Nb4Pt5Sn5 in P1, Al substituting for Pt (7-fold site), 1 in 10 by DFT-PBEsol → theoretical widest gap near the Fermi level 0.478 eV, theoretical gap between filled and empty levels 0.000 eV
monoclinic In₇P₂Sb₅ in Cm, monoclinic, neutral indium on the antimony site (In_Sb) (site 4 of 5), 42-atom supercell, referenced to the pure elements by DFT-PBEsol → formation energy 1.33 eV
orthorhombic ordered Hf₀.₂₅Zr₀.₅Ti₀.₂₅O₂ (100) in Imm2, orthorhombic, slab thickness = 10.1 Å by DFT-HSE06 (remark: doubtful: a label or description may not fit the structure that was computed) → ionization potential 7.88 eV
rhombohedral ZnCd₆S₄Se₃ in R3m, rhombohedral, neutral vacant cadmium site (Vac_Cd) (site 4 of 6), 42-atom supercell, referenced to the pure elements by DFT-r2SCAN → formation energy 4.43 eV
Ga2AsSb in P21 by SOGGA → density of states within about 0.4 eV of the Fermi level 0.391 states/eV per atom
tetragonal Au₄Pd₃Y in I4/mmm, tetragonal by DFT-HSE06 → theoretical band gap 0.00 eV
hexagonal ordered HfSb₀.₂₅As₀.₅P₀.₂₅ (112̄0) in P6̄m2, hexagonal, slab thickness = 3.8 Å by DFT-HSE06 → density of states within about 0.2 eV of the Fermi level 0.388 states/eV per atom
monoclinic Ba₂GeAs₂ in P2₁/c, monoclinic, sulfur dopant on an arsenic site (S_As) (site 2 of 2), 1 out of 16 by DFT-HSE06 (remark: doubtful: it includes the strain energy of another functional's geometry) → substitution energy -0.54 eV